We ran rVV10 on a sheet of Sb2STe2 in R-3m (2 layers) and found that its conduction band minimum below the vacuum level is 4.6 eV.

We ran GGA-PBEsol on the (100) face of Ta$_{8}$Pd in I4/mmm, no. 139 (thickness t = 9.6 Å) and found that its DOS near E$_{F}$ (about ±0.2 eV) is 1.093 states/eV per atom.

We ran HSEsol on the (001) face of Ta$_{2}$Pd$_{4}$Au$_{3}$ in C2/m, no. 12 (thickness t = 16.3 Å) and found that its work function is 4.9 eV.

We ran HSE on the (100) face of CoTeO$_{3}$ in Pnma, no. 62 (thickness t = 12.0 Å) (remark: not the ground state) and found that its conduction band minimum below the vacuum level is 3.4 eV.

When a film, in (100) orientation, of HfAgZn (thickness: approx. 8 Å, indexing: ordered cell) is calculated with GGA-PBEsol, the lattice parameter a is 3.110 angstrom, the length of lattice vector b is 10.72 angstrom, the ⟨d$_{NN}$⟩ is 2.724 angstrom and the distance between the outermost atomic planes is 6.634 angstrom.

We ran GGA-PBEsol on a film, in (100) orientation, of ZrPd$_{2}$Al$_{5}$ (ca. 10 Å thick, in the ordered crystal's own setting, outermost Al sites occupied by Ga) and found that its ⟨d$_{NN}$⟩ is 2.586 angstrom, its distance between the outermost atomic planes is 8.409 angstrom and its substituent–host NN distance in the slab is 2.567 angstrom.

We ran r²SCAN on the (11-20) surface of Au3Sb2 in R-3m (5.9 Å film) and found that its ⟨d$_{NN}$⟩ is 2.724 angstrom, its slab thickness d between the centres of the outermost atoms is 3.906 angstrom and its minimum interatomic distance is 2.692 angstrom.

When an Al substitutional on Ga (site 1 of 3) in Zr$_{3}$Ga$_{5}$ in Cmcm, no. 63 (substitution level 1/20) is calculated with GGA-PBEsol, the substitution energy is 0.2 eV.

We ran HISS on the (101) face of Ca$_{4}$PtAu in P4/mmm, no. 123 (thickness t = 16.2 Å) and found that its work function is 2.7 eV.

When the (001) face of Ni$_{3}$Si$_{4}$ in C2/m, no. 12 (thickness t = 17.9 Å) is calculated with r²SCAN, the surface formation energy is 1.6 J m-2.

We ran mBEEF on Fe$_{3}$Co$_{2}$NiGe$_{3}$ in Amm2, no. 38 and found that its DOS near E$_{F}$ (about ±0.4 eV) is 0.593 states/eV per atom, its near-E$_{F}$ spin polarization is -48.38 % and its largest single-site spin moment (m$_{max}$) is 2.586 μB.

When Pb$_{4}$Si$_{4}$Ge$_{5}$C$_{3}$ in Imm2, no. 44 is calculated with r²SCAN, the volumetric mass density is 6.507 g/cm³, the ⟨d$_{NN}$⟩ is 2.130 angstrom, the lattice parameter a is 7.142 angstrom, the length of lattice vector b is 8.277 angstrom, the c is 11.57 angstrom and the avg. distance from Ge to its 4 NNs is 2.463 angstrom.